DFT (r2SCAN) gives CoSeS (space group Pmn21) (spins ferromagnetic) (remark: doubtful: it includes the strain energy of another functional's geometry) a formation energy from the elements of -0.36 eV atom⁻¹.